First-principles data

GdSn3 (P4/mmm) (-1% uniaxial strain along [110]) was studied in DFT (r2SCAN), where its density of states within about 0.4 eV of the Fermi level equals 0.500 states/eV per atom, its largest spin moment on one atom equals 7.181 μB, its energy relative to the unstrained cell equals 0.307 meV/atom and its uniaxial stress, positive in tension equals -0.445 GPa.

Within hybrid DFT (HSE06), tetragonal U2RhMg8 (P4/mmm) is found to have a density of states within about 0.4 eV of the Fermi level of 0.721 states/eV per atom, a spin polarisation near the Fermi level of 18.02 % and a largest spin moment on one atom of 2.484 μB.

Sc2AsSb (R-3m) was studied in DFT (LDA), where its density of states within about 0.4 eV of the Fermi level equals 0.221 states/eV per atom.

Ag12NiIn3 (P4/mmm) (+2.4% uniaxial strain along [001]) was studied in SOGGA11, where its density of states within about 0.4 eV of the Fermi level equals 0.379 states/eV per atom.

Within vdW-DF-cx, Pt$_{12}$Ni$_3$CuNb$_8$ (R$\bar{3}$m) is found to have a density of states within about 0.4 eV of the Fermi level of 1.116 states/eV per atom.

Zr$_2$TiHfO$_2$ (P1) (at 6 GPa) was studied in DFT (r2SCAN), where its density of states within about 0.4 eV of the Fermi level equals 0.314 states/eV per atom.

Ga$_7$N$_3$As$_4$ (R3m) was studied in DFT (r2SCAN), where its density of states within about 0.4 eV of the Fermi level equals 0.057 states/eV per atom.

La4Y2Ge3Se3 (Cm) was studied in DFT (r2SCAN), where its density of states within about 0.4 eV of the Fermi level equals 0.316 states/eV per atom and its energy relative to the C2/m order equals -3.758 meV/atom.

Within r²SCAN-L, PtOsBaO$_6$ (P$\bar{3}$1c) (remark: doubtful: the average over energy may be far from the value at the Fermi level itself, and can even change the other way) is found to have a density of states within about 0.4 eV of the Fermi level of 0.320 states/eV per atom.

Ni$_4$RuCo$_3$Si$_4$ (P$\bar{1}$) (+1% biaxial strain in the (100) plane) was studied in r²SCAN+SOC, where its density of states within about 0.4 eV of the Fermi level equals 0.776 states/eV per atom.

Mo$_5$Ge$_3$ (I4/mcm) (+0.75% uniaxial strain along [001]) was studied in hybrid DFT (HSE06), where its density of states within about 0.4 eV of the Fermi level equals 0.504 states/eV per atom.

Within MS-PBEl, Rh$_{10}$SiGe$_5$ (Pm) is found to have a density of states within about 0.4 eV of the Fermi level of 0.502 states/eV per atom.